First-principles data

Compound & Space group & Functional & Computed band gap [eV] \\
\hline
Mg2Y3Al & P-3m1 & WC & 0.00 \\